Calculated properties

When the complex formed by a silicon monovacancy and a hydrogen interstitial in 3C-SiC in #216 (3C stacking, S = 1 center with charge -1, roughly C_3v-symmetric) is calculated with PBEsol on HSE06 geometries (remark: such values missed their lab check; not corrected for spin contamination), the DSS is 1724 MHz and the magnitude of the zero-field splitting parameter E (spin-spin contribution only) is 0.00 MHz. When N on C's site next to a vacancy of C in C in Fd-3m (charge -1, spin 1, about C3v symmetry) is calculated with DD-PBE0 on HSE06 geometries (remark: such values missed their lab check; not corrected for spin contamination), the DSS is 3317 MHz and the magnitude of the zero-field splitting parameter E (spin-spin contribution only) is 0.00 MHz. We ran PBEsol on HSE06 geometries on the complex formed by a carbon-on-oxygen substitution and a germanium-on-silicon substitution in alpha-quartz SiO₂ in #154 (charge state 0, total spin 1, approximate point group C1) (remark: such values missed their lab check; not corrected for spin contamination) and found that its DSS is 21899 MHz and its magnitude of the zero-field splitting parameter E (spin-spin contribution only) is 356 MHz.